CrIrSe4 (P2/m) | r²SCAN | magnetic moment per atom 0.28 μ_B/atom
Sr3Ca2SnS6 (Cmcm) | r²SCAN | magnetic moment per atom 0.00 μ_B/atom
Ba3Pd2 (R3m) | r²SCAN | magnetic moment per atom 0.00 μ_B/atom
NaCdAs (Pnma) | r²SCAN | magnetic moment per atom 0.00 μ_B/atom
Bi2SnSe4 (R3m) | r²SCAN | magnetic moment per atom 0.00 μ_B/atom
rhombohedral silver antimony ditelluride | HSE06+D3 | magnetic moment per atom 0.00 μ_B/atom
NaCu3TiSe4 (P-43m) | r2SCAN+rVV10 | magnetic moment per atom 0.00 μ_B/atom
PbAsTe (P-3m1) | vdW-DF3-opt2 | magnetic moment per atom 0.00 μ_B/atom
CuSi2P3 (Cc) | r2SCAN+rVV10 | magnetic moment per atom 0.00 μ_B/atom
Ir2BeGe2 (P-3m1) | r²SCAN | magnetic moment per atom 0.00 μ_B/atom
KSr5Pt6 (P-6m2) | r2SCAN+rVV10 | magnetic moment per atom 0.00 μ_B/atom
ordered Cs0.5RbK0.5WO4 (P-3m1) | r²SCAN | magnetic moment per atom 0.00 μ_B/atom
Ba2AsH (P-3m1) | r²SCAN | magnetic moment per atom 0.00 μ_B/atom
MgTeCl6 (R-3) | r2SCAN+rVV10 | magnetic moment per atom 0.00 μ_B/atom
MgSn2WO6 (R3) | r²SCAN | magnetic moment per atom 0.00 μ_B/atom
KClF (I4/mmm) | r2SCAN+rVV10 | magnetic moment per atom 0.00 μ_B/atom